First-principles data

compound	symmetry	functional	result
Si(NH2)2F2	C2/m, #12	r2SCAN + SOC	r2SCAN band gap with spin-orbit coupling 6.45 eV
Yb2AsI	R-3m	HSE	calculated bandgap 0.9 eV